Simulation summary

| Crystal | Symmetry | System | Theory | Result |
|---|---|---|---|---|
| In2PdPt3 | P4/mmm | - | PBEsol | density of states within about 0.2 eV of the Fermi energy 0.536 states/eV per atom |
| NiNb2 | Fmmm | on the lattice of Nb2Pd | PBEsol | density of states within about 0.2 eV of the Fermi energy 0.945 states/eV per atom; average electron speed at the Fermi level 4.018 10⁵ m/s |
| ScZrN2 | P4/mmm | - | TM | density of states within about 0.2 eV of the Fermi energy 0.222 states/eV per atom; average electron speed at the Fermi level 8.720 10⁵ m/s |
| Ni5V | C2/m | on the lattice of NbNi5 | r²SCAN | density of states within about 0.2 eV of the Fermi energy 1.084 states/eV per atom |
| GaLiPdPt | P4mm | - | PBEsol | density of states within about 0.2 eV of the Fermi energy 0.284 states/eV per atom; average electron speed at the Fermi level 6.796 10⁵ m/s |
| TaV2 | Cmmm | +1.6% uniaxial strain along [100], other dimensions held | r²SCAN | density of states within about 0.2 eV of the Fermi energy 1.553 states/eV per atom; E(ε) − E(0) 2.983 meV/atom; axial stress under uniaxial loading (tensile positive) 3.916 GPa |
| AlCo2Ti | Fm-3m | on the lattice of TiPt2Al | TM | density of states within about 0.2 eV of the Fermi energy 0.428 states/eV per atom; average electron speed at the Fermi level 3.637 10⁵ m/s; spin polarization near E_F 68.50 %; largest local spin magnetic moment μ_spin 0.888 μB |
| Nb3CrC3 | R3m | +1.5% biaxial strain in the (0001) plane, other dimensions held | r2SCAN-L | density of states within about 0.2 eV of the Fermi energy 0.349 states/eV per atom |